{"formula": "polar orthorhombic (Pca21) Hf0.5Zr0.5O2", "case": "(011) film at +2% biaxial strain, one quasi-random Hf16Zr16O64 cell, uniform polarization reversal with the polar and spacer layers swapping roles", "xc": "r2SCAN+rVV10", "remark": "this method missed its lab check; real films switch at far lower fields", "intrinsic coercive field from the path's steepest slope (forward) [MV/cm]": 12.5, "intrinsic coercive field from the path's steepest slope (backward) [MV/cm]": 12.4}